B3LYP-D4/C-PCM with 12 explicit outer waters predicts that the aqueous [Pd(NH$_3$)$_3$(H$_2$O)]²⁺ ion (singlet, square-planar structure) has an average Pd–NH3 bond length of 2.052 Å, a Pd–water bond distance (avg.) of 2.062 Å, a number of solute–H···OH₂ hydrogen bonds to the outer waters of 6 and a no. of H-bonds accepted from outer H₂O of 1.